gaseous VCl3(SMe), name: trichloro(methanethiolato)vanadium by B2GP-PLYP-D3(BJ)//ωB97X-D3(BJ) (remark: not checked against measurements) → vertical IP 7.87 eV, IP_ad 7.88 eV, EA_vert 2.53 eV, EA (adiabatic) 3.02 eV
gaseous Mn(iPr-amd), name: (N,N'-diisopropylacetamidinato)manganese by B2GP-PLYP-D3(BJ)//ωB97X-D3(BJ) (remark: not checked against measurements) → vertical IP 5.99 eV, IP_ad 5.78 eV, EA_vert 0.10 eV, EA (adiabatic) 0.28 eV, anion VDE 0.35 eV